GGA-PBE run on rubidium gold carbide (RbAuC₄) (P6/mmm), wavelength: 1064, thickness: 10 finished: least plasma energy over polarisations = 0.50 eV, width of the clear window above the lowest plasmon = 0.33 eV, reflectance at 1064 nm = 60 %, plasmonic quality −ε1/ε2 at 1064 nm = 2.46, lightness L* = 58, redness a* = -1
PBEsol, at 300 K with vibrations run on niobium molybdenum silicide (Nb₂MoSi₂) (P4/mbm) finished: volume at 300 K with vibrations by PBEsol = 15.21 Å³ per atom
GGA-PBEsol run on bismuth niobium sulfide (BiNbS₂) (P6₃/mmc) finished: density = 7.18 g/cm³, states at Fermi level = 0.21 per eV per atom
r²SCAN run on intermetallic Re₂Pt (P6₃/mmc) finished: density = 21.20 g/cm³, energy above competing phases = 131 meV/atom, cohesive energy = 7.03 eV/atom, states at Fermi level = 0.57 per eV per atom